Calculated properties

Ba2SCl2 (P-3m1) by LDA => bulk modulus 42 GPa
La2CuNiSb2 (P-6m2) by GGA-PBEsol => bulk modulus 85 GPa